Simulation summary

With DFT-r2SCAN, we obtain for ZnCo₆Th₁₂ (Im3̄) a cell volume per atom of 25.4 Å³ per atom.
With r²SCAN+U, we obtain for MnSrF₅ (C2/c) a ΔH_f of -3.42 eV/atom.
Calculations on Sn₂Ta₅Ti (P4̄m2) with DFT-PBE yield a density ρ of 13.21 g/cm³, a formation energy with respect to competing phases of 40 meV per atom, a cohesive energy per atom of 6.60 eV/atom and a total DOS at the Fermi energy of 1.43 per eV per atom.
Calculations on Mg₂BaGe₂ (I4/mmm) with DFT-PBE yield a bulk modulus B of 43 GPa.